Calculated properties

α-cristobalite SiO2(101) with 4.9 single silanols per nm², Mo atom (in C10H24MoN3; bonded to 3 N, and to O of the surface) of the adsorbed product of the step O-H* + Mo(NtBu)2(NMe2)2 → O-Mo(NtBu)2(NMe2)* + HNMe2, coverage 0.61 per nm²
functional: r2SCAN ΔSCF on r2SCAN+rVV10 geometries
remark: its lab check passed, but had no case like this; its calibration, in a metal, may not carry over; the product may have lower forms; less sure for a transition metal in a compound
Mo 3d5/2 core ionization energy (relative to the vacuum level of the surface with no adsorbate, calibrated using one experimental peak): 236.14 eV

single oxygen vacancy near the interface between (100)-oriented orthorhombic Hf0.5Zr0.5O2 and the amorphous SiO2 beneath it, 1.8 Å into the amorphous SiO2 from interface 1, total charge +1, reaction: Si-H-Si → Si-Si + H on a nearby anion
functional: DFT-HSE06
remark: one path at one site in one model; not checked against measurements
forward reaction barrier: 1.67 eV
back-reaction barrier, E_b,rev: 3.54 eV
ΔE_rxn: -1.87 eV

Sn(NH2)2 + F channel of gas-phase SnF(NH2)2 dissociation
functional: ωB97M-V//ωB97X-D3(BJ)
remark: not checked against measurements
BDE(0 K): 3.13 eV

gas-phase dissociation AlH3(PMe3)⁺ (in loosely held pieces) → AlH3 + PMe3⁺
functional: ωB97M-V//ωB97X-D3(BJ)
remark: not checked against measurements
dissociation energy at 0 K: 1.00 eV

amorphous Ta75Si25 with one Ta atom replaced by Rh, arithmetic mean over sites
functional: RPBE on r2SCAN geometries
remark: not checked against measurements; a learned potential made the glass; sites were chosen for an easy hop of the host's atom
vacancy binding energy, E_b, with a neighbouring Ta vacancy (positive if attractive): 0.07 eV
migration barrier into a neighboring Ta vacancy: 0.94 eV
vacancy-mechanism activation energy referenced to Ta self-diffusion, ΔE_m − E_b with E_b positive for attraction: 0.42 eV

GePtSc (Pnma, no. 62), r2SCAN-relaxed structure, b < a < c
functional: HSE06 + Boltzmann transport with a constant mean free path
remark: the same calculation in r2SCAN missed its lab check; so anisotropic that a polycrystal's value can lie far from the mean
Hall carrier density at 295 K from the absolute value of the average Hall coefficient: 2.31 ×10²² cm⁻³
μ_H(295 K) per nm of mean free path: 1.49 cm² V⁻¹ s⁻¹

GaN:Be (P6_3mc, N_Be = 6.1×10²⁰ cm⁻³, substitutional on 1.39% of the Ga sublattice), neutral dopants in a periodic supercell, undoped r2SCAN lattice parameters, without SOC
functional: LAK on r2SCAN geometries
remark: the same calculation in HSE06 missed its lab check
calculated Δ(E_C − E_V) on doping for the host-like band edges: -0.013 eV

reaction W(CO)5(OH2)(g) + e⁻ → W(CO)5⁻(g) + H2O⁺(g) + e⁻
functional: PBE0-D3(BJ)//ωB97X-D3(BJ)
remark: not checked against measurements
thermochemical onset at 0 K: 11.04 eV

wurtzite GaN with Sb on 16.7% of the cation sites, stress-free, one quasi-random Ga40Sb8N48 cell
functional: DFT-r2SCAN
remark: not checked against measurements; the gap is narrow, which makes responses unsure
static k value perpendicular to the c-axis at fixed strain: 18.34
static k value along c at fixed strain: 19.38

gas-phase addition reaction of MoO2F2 with CH3OH giving MoO(CH3O)(OH)F2
functional: ωB97X-D3(BJ)
Δ_rS(298 K, 1 bar): -154.6 J/(mol K)
ΔZPVE from reactants to products: 4.5 kJ mol⁻¹

AlN (wurtzite), Y content 16.7% of cation sites, fully relaxed, single Al40Y8N48 SQS
functional: DFT (LDA)
remark: the same calculation in HSE06 missed its lab check
calculated band gap (counting any defect levels): 3.41 eV

H_O (one H on an O site) in amorphous In-Ga-Zn oxide with In:Ga:Zn = 2:1:1, Fermi energy set to the CBM, with respect to ½O2 and ½H2
functional: DFT-HSE06
remark: a learned potential made the glass; not checked against measurements
site-to-site standard deviation of the formation energy in charge state +1: 0.39 eV